Formula & System & Theory & Remark & Result \\
\hline
gas-phase reaction AlMeCl2(NMe3) → AlMeCl2 + NMe3 & - & ωB97M(2)//PBE0-D3(BJ) & this method missed its lab check & bond dissociation enthalpy at 298 K 158.2 kJ/mol \\
gas-phase reaction Y(thd)3 → Y(thd)2 + thd & thd: 2,2,6,6-tetramethyl-3,5-heptanedionato & r2SCAN-D4//PBE0-D3(BJ) & not checked against measurements; the functionals disagree widely; the program warned about an electronic state & bond dissociation enthalpy at 298 K 487.0 kJ/mol \\
the gas-phase reaction Cr(CO)5(NMe3) → Cr(CO)4(NMe3) + CO & - & ωB97M-V//PBE0-D3(BJ) & this method missed its lab check & bond dissociation enthalpy at 298 K 134.0 kJ/mol; Gibbs energy of reaction at 298 K and 1 bar 80 kJ/mol; Gibbs energy of reaction at 500 K and 1 bar 42 kJ/mol; Gibbs energy of reaction at 700 K and 1 bar 5 kJ/mol \\
gas-phase reaction ReCp(CO)2(SMe2) → ReCp(CO)2 + Me2S & - & ωB97M(2)//PBE0-D3(BJ) & not checked against measurements & bond dissociation enthalpy at 298 K 217.7 kJ/mol \\
gas-phase reaction In(NiPr2)3 → In(NiPr2)2 + NiPr2 & - & r2SCAN-D4//PBE0-D3(BJ) & not checked against measurements & bond dissociation enthalpy at 298 K 178.3 kJ/mol \\
gas-phase reaction Zr(OiPr)4 → Zr(OiPr)3 + OiPr & - & r2SCAN-D4//PBE0-D3(BJ) & not checked against measurements & bond dissociation enthalpy at 298 K 455.3 kJ/mol \\
gas-phase reaction Hf(OH) → Hf + OH & - & ωB97M-V//PBE0-D3(BJ) & not checked against measurements; spin-orbit coupling is treated only roughly & bond dissociation enthalpy at 298 K 527.2 kJ/mol; Gibbs energy of reaction at 298 K and 1 bar 496 kJ/mol; Gibbs energy of reaction at 500 K and 1 bar 474 kJ/mol; Gibbs energy of reaction at 700 K and 1 bar 452 kJ/mol \\
gas-phase reaction ScF3 → ScF2 + F & - & ωB97M(2)//PBE0-D3(BJ) & not checked against measurements & bond dissociation enthalpy at 298 K 651.8 kJ/mol \\
gas-phase reaction MoF5(hmds) → MoF5 + hmds & hmds: bis(trimethylsilyl)amido & PBE0-D3(BJ) & not checked against measurements & bond dissociation enthalpy at 298 K 230.4 kJ/mol; reaction entropy at 298 K and 1 bar 241 J/(mol K) \\
the gas-phase reaction Si(NMe2)3(NiPr2) → Si(NMe2)3 + NiPr2 & - & ωB97M-V//PBE0-D3(BJ) & not checked against measurements & bond dissociation enthalpy at 298 K 404.5 kJ/mol; Gibbs energy of reaction at 298 K and 1 bar 331 kJ/mol; Gibbs energy of reaction at 500 K and 1 bar 283 kJ/mol; Gibbs energy of reaction at 700 K and 1 bar 236 kJ/mol \\
gas-phase reaction Al(OH)2 → Al(OH) + OH & - & ωB97M(2)//PBE0-D3(BJ) & not checked against measurements & bond dissociation enthalpy at 298 K 324.3 kJ/mol \\
gas-phase reaction Ba(OEt)2 → Ba(OEt) + OEt & - & CCSD(T)//PBE0-D3(BJ) & not checked against measurements & bond dissociation enthalpy at 298 K 384.1 kJ/mol \\
gas-phase reaction SnMe3(OMe) → SnMe2(OMe) + Me & - & r2SCAN-D4//PBE0-D3(BJ) & - & bond dissociation enthalpy at 298 K 257.3 kJ/mol \\
gas-phase reaction NbO(OMe)3 → NbO(OMe)2 + OMe & - & r2SCAN-D4//PBE0-D3(BJ) & not checked against measurements & bond dissociation enthalpy at 298 K 434.5 kJ/mol \\
gas-phase reaction Si(NMe2)(OMe)3 → Si(NMe2)(OMe)2 + OMe & - & ωB97M-V//PBE0-D3(BJ) in PySCF & not checked against measurements & bond dissociation enthalpy at 298 K 513.9 kJ/mol \\
gas-phase reaction AlBr3(AsH3) → AlBr3 + AsH3 & - & ωB97M(2)//PBE0-D3(BJ) & this method missed its lab check & bond dissociation enthalpy at 298 K 59.8 kJ/mol \\
gas-phase reaction CrO → Cr + O & - & r2SCAN-D4//PBE0-D3(BJ) & not checked against measurements & bond dissociation enthalpy at 298 K 453.8 kJ/mol \\
gas-phase reaction FeCpMe(CO)2 → FeCpMe(CO) + CO & - & r2SCAN-D4//PBE0-D3(BJ) & this method missed its lab check & bond dissociation enthalpy at 298 K 182.3 kJ/mol \\
gas-phase reaction HfMe(OMe)3 → Hf(OMe)3 + Me & - & CCSD(T)//PBE0-D3(BJ) & not checked against measurements & bond dissociation enthalpy at 298 K 319.0 kJ/mol \\
gas-phase reaction PbH4 → PbH3 + H & - & CCSD(T)//PBE0-D3(BJ) & - & bond dissociation enthalpy at 298 K 281.7 kJ/mol \\
gas-phase reaction SiH(OMe)3 → Si(OMe)3 + H & - & PBE0-D3(BJ) & - & bond dissociation enthalpy at 298 K 385.7 kJ/mol; reaction entropy at 298 K and 1 bar 112 J/(mol K) \\
gas-phase reaction TaMeF4 → TaMeF3 + F & - & ωB97M(2)//PBE0-D3(BJ) & - & bond dissociation enthalpy at 298 K 590.5 kJ/mol \\
gas-phase reaction CuCl(CO) → CuCl + CO & - & ωB97M(2)//PBE0-D3(BJ) & this method missed its lab check & bond dissociation enthalpy at 298 K 195.9 kJ/mol \\
gas-phase reaction ScCp2I → ScCp2 + I & - & ωB97M-V//PBE0-D3(BJ) & not checked against measurements; unsure, as CCSD(T) disagrees & bond dissociation enthalpy at 298 K 336.1 kJ/mol; Gibbs energy of reaction at 298 K and 1 bar 295 kJ/mol; Gibbs energy of reaction at 500 K and 1 bar 268 kJ/mol; Gibbs energy of reaction at 700 K and 1 bar 240 kJ/mol \\
gas-phase reaction Pd(CO)2 → Pd(CO) + CO & - & ωB97M-V//PBE0-D3(BJ) & not checked against measurements & bond dissociation enthalpy at 298 K 122.2 kJ/mol; Gibbs energy of reaction at 298 K and 1 bar 83 kJ/mol; Gibbs energy of reaction at 500 K and 1 bar 56 kJ/mol; Gibbs energy of reaction at 700 K and 1 bar 29 kJ/mol \\
the gas-phase reaction SnMe3(CF3) → SnMe3 + CF3 & - & ωB97M-V//PBE0-D3(BJ) & - & bond dissociation enthalpy at 298 K 301.6 kJ/mol; Gibbs energy of reaction at 298 K and 1 bar 249 kJ/mol; Gibbs energy of reaction at 500 K and 1 bar 212 kJ/mol; Gibbs energy of reaction at 700 K and 1 bar 175 kJ/mol \\
gas-phase reaction InMeF2 → InF2 + Me & - & ωB97M(2)//PBE0-D3(BJ) & not checked against measurements & bond dissociation enthalpy at 298 K 270.3 kJ/mol \\
gas-phase reaction AuCl(vtms) → AuCl + SiMe3(vinyl) & vtms: vinyltrimethylsilane & CCSD(T)//PBE0-D3(BJ) & - & bond dissociation enthalpy at 298 K 212.0 kJ/mol \\
the gas-phase reaction SiH2Et2 → SiH2Et + Et & - & CCSD(T)//PBE0-D3(BJ) & - & bond dissociation enthalpy at 298 K 357.5 kJ/mol \\
the gas-phase reaction TaF4(OH) → TaF3(OH) + F & - & CCSD(T)//PBE0-D3(BJ) & - & bond dissociation enthalpy at 298 K 587.0 kJ/mol \\
gas-phase reaction CuCp(thf) → CuCp + THF & thf: tetrahydrofuran & r2SCAN-D4//PBE0-D3(BJ) & this method missed its lab check & bond dissociation enthalpy at 298 K 127.9 kJ/mol \\
gas-phase reaction Mg(NH2)2 → Mg(NH2) + NH2 & - & ωB97M(2)//PBE0-D3(BJ) & not checked against measurements & bond dissociation enthalpy at 298 K 344.4 kJ/mol \\